formula  space group  theory  heat of formation [eV/atom]
tetragonal Ni<sub>9</sub>PtPdMn  P4mm  GGA-PBEsol  -0.04